First-principles data

crystal  case  method  remark  apparent barrier (transition state vs. separated reactants) [eV]
m-ZrO2(-111) hydroxylated with 4.5 bridging OH nm⁻²  reaction aniline → NHPh* + H* (by N-H scission), 1.33 nm² cell  ωB97M-V//r2SCAN+rVV10  r2SCAN+rVV10 missed its lab check on barriers  -0.70